Task: estimate the DFT-r2SCAN result for orthorhombic chromium tetraboride (Immm).
Answer: ε′(633 nm) 14 and imaginary part of the dielectric constant at a wavelength of 633 nm 17

Q: What does DFT-r2SCAN give for orthorhombic Au$_5$La$_6$Ge (Immm)?
A: The ε′(633 nm) is -7.7 and the imaginary part of the dielectric constant at a wavelength of 633 nm is 14.

Task: estimate the DFT-r2SCAN result for TaMnCoIr (Pmmm).
Answer: ε′(633 nm) 11 and imaginary part of the dielectric constant at a wavelength of 633 nm 21

Q: What does r2SCAN+rVV10 give for monoclinic Y$_4$SbPSe$_2$ (P2/m)?
A: The ε′(633 nm) is 4.7 and the imaginary part of the dielectric constant at a wavelength of 633 nm is 3.8.

Q: What does DFT-r2SCAN give for tetragonal Sn$_3$AlIr$_4$La$_2$ (P$\bar{4}$m2)?
A: The ε′(633 nm) is 2.3 and the imaginary part of the dielectric constant at a wavelength of 633 nm is 17.

Q: What does DFT-r2SCAN give for cubic Ni$_6$Sc$_2$C (Fm$\bar{3}$m)?
A: The ε′(633 nm) is -0.16 and the imaginary part of the dielectric constant at a wavelength of 633 nm is 20.

Task: estimate the DFT-r2SCAN result for rhombohedral SnInAu$_4$Mg$_2$ (R$\bar{3}$m).
Answer: ε′(633 nm) -30 and imaginary part of the dielectric constant at a wavelength of 633 nm 23

Task: estimate the DFT-r2SCAN result for monoclinic Al$_8$Pt$_3$La$_3$ (C2/m).
Answer: ε′(633 nm) -0.98 and imaginary part of the dielectric constant at a wavelength of 633 nm 23

Task: estimate the DFT-r2SCAN result for La2Rh4In3 (Cmce).
Answer: ε′(633 nm) 0.29 and imaginary part of the dielectric constant at a wavelength of 633 nm 21

Task: estimate the DFT-r2SCAN result for tetragonal PtRhLaP (P4/nmm).
Answer: ε′(633 nm) 7.0 and imaginary part of the dielectric constant at a wavelength of 633 nm 12

Q: What does DFT-r2SCAN give for tetragonal Hf$_2$GeAs (P4/mmm)?
A: The ε′(633 nm) is 8.7 and the imaginary part of the dielectric constant at a wavelength of 633 nm is 14.

Q: What does DFT-r2SCAN give for monoclinic Zr$_3$CS$_3$ (P2$_1$/m)?
A: The ε′(633 nm) is 5.7 and the imaginary part of the dielectric constant at a wavelength of 633 nm is 7.1.

Q: What does DFT-r2SCAN give for tetragonal Fe$_6$Ge$_2$N (P4/mmm)?
A: The ε′(633 nm) is -1.7 and the imaginary part of the dielectric constant at a wavelength of 633 nm is 24.

Q: What does DFT-r2SCAN give for cubic In$_4$Ag$_9$ (P$\bar{4}$3m)?
A: The ε′(633 nm) is -24 and the imaginary part of the dielectric constant at a wavelength of 633 nm is 19.

Q: What does DFT-r2SCAN give for tetragonal CoYB$_4$ (I4/mmm)?
A: The ε′(633 nm) is 6.9 and the imaginary part of the dielectric constant at a wavelength of 633 nm is 25.

Task: estimate the DFT-r2SCAN result for LiCd3 (P63/mmc).
Answer: ε′(633 nm) -33 and imaginary part of the dielectric constant at a wavelength of 633 nm 21

Q: What does DFT-r2SCAN give for cubic AuMgGe (F$\bar{4}$3m)?
A: The ε′(633 nm) is -6.4 and the imaginary part of the dielectric constant at a wavelength of 633 nm is 5.5.

Task: estimate the DFT-r2SCAN result for cubic Ni$_4$MgPr (F$\bar{4}$3m).
Answer: ε′(633 nm) -10 and imaginary part of the dielectric constant at a wavelength of 633 nm 19

Task: estimate the DFT-r2SCAN result for orthorhombic CuIr$_2$Y$_2$ (Immm).
Answer: ε′(633 nm) 1.5 and imaginary part of the dielectric constant at a wavelength of 633 nm 17

Task: estimate the DFT-r2SCAN result for tetragonal GaNiCa (P4/nmm).
Answer: ε′(633 nm) -4.6 and imaginary part of the dielectric constant at a wavelength of 633 nm 11

Task: estimate the r2SCAN+rVV10 result for tetragonal BiScCa (I4/mmm).
Answer: ε′(633 nm) 9.9 and imaginary part of the dielectric constant at a wavelength of 633 nm 4.7

Task: estimate the r2SCAN+rVV10 result for orthorhombic YSb$_2$ (Pnma).
Answer: ε′(633 nm) 11 and imaginary part of the dielectric constant at a wavelength of 633 nm 21

Q: What does DFT-r2SCAN give for tetragonal Zn$_8$Ta (I4/mmm)?
A: The ε′(633 nm) is 1.5 and the imaginary part of the dielectric constant at a wavelength of 633 nm is 31.

Q: What does DFT-r2SCAN give for Pd3Zn5 (Fmmm)?
A: The ε′(633 nm) is -10 and the imaginary part of the dielectric constant at a wavelength of 633 nm is 8.3.

Task: estimate the DFT-r2SCAN result for orthorhombic Zn$_8$Pd$_3$Sr$_3$ (Immm).
Answer: ε′(633 nm) -9.9 and imaginary part of the dielectric constant at a wavelength of 633 nm 14

Task: estimate the DFT-r2SCAN result for hexagonal RhMoP$_2$ (P6$_3$/mmc).
Answer: ε′(633 nm) 12 and imaginary part of the dielectric constant at a wavelength of 633 nm 18

Q: What does r2SCAN+rVV10 give for BaZnAs2 (Cmcm)?
A: The ε′(633 nm) is 7.4 and the imaginary part of the dielectric constant at a wavelength of 633 nm is 5.3.

Task: estimate the DFT-r2SCAN result for monoclinic AuSc$_3$N (C2/c).
Answer: ε′(633 nm) 5.4 and imaginary part of the dielectric constant at a wavelength of 633 nm 11

Task: estimate the r2SCAN+rVV10 result for orthorhombic ZrSc$_4$Sb$_5$ (Immm).
Answer: ε′(633 nm) 9.5 and imaginary part of the dielectric constant at a wavelength of 633 nm 15

Task: estimate the DFT-r2SCAN result for tetragonal Al$_2$PtNi (P4/mmm).
Answer: ε′(633 nm) 3.1 and imaginary part of the dielectric constant at a wavelength of 633 nm 17

Task: estimate the DFT-r2SCAN result for tetragonal PtRhV$_2$H (P4/mmm).
Answer: ε′(633 nm) 1.1 and imaginary part of the dielectric constant at a wavelength of 633 nm 42

Q: What does DFT-r2SCAN give for cubic TlHgSc$_2$ (Fm$\bar{3}$m)?
A: The ε′(633 nm) is 2.5 and the imaginary part of the dielectric constant at a wavelength of 633 nm is 19.